At the HSE06 level, a nearest-neighbor Zr_La–N_O pair in hexagonal lanthanum oxide (#164) (charge +1, spin 1/2, on the O site with 6 La at a mean 2.73 Å, about C1 symmetry, nucleus: La with 6 O at 2.36 to 2.76 Å and 1 N at 2.81 Å, 2.81 Å from the atom with the most spin) (remark: this charge is never the stable one; the isotropic part lacks core polarization) shows a ¹³⁹La Fermi contact hyperfine coupling of 18.0 MHz and a ¹³⁹La dipolar hyperfine term A_dip (A∥ = A_iso + 2A_dip) of 14.0 MHz.